Calculated properties

| compound | space group | theory | result |
|---|---|---|---|
| ZnMg₂N₂ | C2/m, No. 12 | DFT (r2SCAN) | density of states effective mass for electrons 0.23 mₑ; conduction band effective density of states N_c at 300 K 2.7e+18 cm^-3; ΔE to next CB 2.66 eV; m_h* 2.1 mₑ; valence-band density-of-states effective mass 8.5 mₑ; effective valence band density of states (300 K) 6.2e+20 cm^-3 |
| CoRaIO₆ | P312, No. 149 | r2SCAN with spin–orbit coupling | valence-band spin splitting 68 meV; spin-orbit-induced spin splitting in the conduction band 13 meV |
| IrIn2 | I4/mcm | DFT (r2SCAN) | minimum iridium–indium bond distance d_min 2.78 Å |
| Rh₅NiTi₂ | Pbam, No. 55 | DFT (r2SCAN) | minimum nickel–rhodium bond distance d_min 2.61 Å; minimum titanium–rhodium bond distance d_min 2.63 Å |
| WK₃OS₃Cl | Pca2₁, No. 29 | r2SCAN+rVV10 | V_zz at the Cl nucleus 0.94 ×10²¹ V/m²; asymmetry parameter of the electric field gradient at Cl 0.47; magnitude of e²qQ/h at the Cl site 1.85 MHz; frequency of the uppermost Cl NQR line 0.958 MHz |
| HfCaGe₂O₇ | C2, No. 5 | DFT (r2SCAN) | m_h* at 2° from [101̄] 1.4 mₑ; m_h* at 18° from [101] 6.7 mₑ; effective hole mass parallel to b 8.9 mₑ |
| Zn₃Rh₂Sr₄ | C2/m, No. 12 | DFT (r2SCAN) | Sr-4d N(E_F) per eV per Sr atom 0.62; Rh-4d N(E_F) per eV per Rh atom 0.38; Zn-3d N(E_F) per eV per Zn atom 0.009 |
| Al₂ZnS₄ | P4̄2m, No. 111 | DFT (r2SCAN) | CBM effective mass 0.50 mₑ |
| Fe₄Ge | P1̄, No. 2 | DFT (r2SCAN) | formation enthalpy -0.06 eV per atom |
| VTl₂Cl₅F | I4mm, No. 107 | r2SCAN+U+rVV10 | V_zz at the Tl nucleus 3.40 ×10²¹ V/m²; asymmetry parameter of the electric field gradient at Tl 0.92; V_zz at the V nucleus 3.33 ×10²¹ V/m²; asymmetry parameter of the electric field gradient at V 0.00; magnitude of e²qQ/h at the V site 4.19 MHz; frequency of the uppermost V NQR line 0.898 MHz |
| Ga₂CoNa₂O₆ | C2/m, No. 12 | r2SCAN+U | V_zz at the Na nucleus -1.36 ×10²¹ V/m²; asymmetry parameter of the electric field gradient at Na 0.12; magnitude of e²qQ/h at the Na site 3.42 MHz; frequency of the uppermost Na NQR line 1.72 MHz; V_zz at the Co nucleus 14.5 ×10²¹ V/m²; asymmetry parameter of the electric field gradient at Co 0.14 |
| Ir₃CaGe₂ | P6/mmm, No. 191 | DFT (r2SCAN) | N(E_F) with SOC 0.40 per eV per atom |